crystal, space group, system, functional, density of electronic states g(E) within roughly 0.2 eV on either side of the Fermi level [states/eV per atom]
Co2Si-type dinickel germanide, -, "(010) face, 5.8 Å thick layer", PBE, 0.749
titanium niobium carbide (TiNbC2), R-3m, "(10-10) face, 3.6 Å thick layer", PBE, 0.378
hafnium titanium nitride (HfTi5N6), C2/m, "(100) face, 13.5 Å thick layer", PBE, 0.388
potarite (PdHg), -, "(110) face, 6.3 Å thick layer", PBE, 0.260